With rSCAN, we obtain for a 2D form of Bi2InSbTe6 (biaxially strained in plane by +2%) (remark: doubtful) an ionization energy of 5.48 eV.

With DFT (r2SCAN), we obtain for a 2D form of HfSSe an ionization energy of 6.15 eV.